Simulation summary

| compound | symmetry | theory | K0 [GPa] |
|---|---|---|---|
| Sr2MgRh4P3 | P-4m2 | DFT (r2SCAN) | 127 |
| Mg2PdGa3 | Pmm2 | DFT (r2SCAN) | 68 |
| NbWCrMn | F-43m | DFT (r2SCAN) | 264 |
| CaSc2Cu3 | P4/mmm | DFT (r2SCAN) | 71 |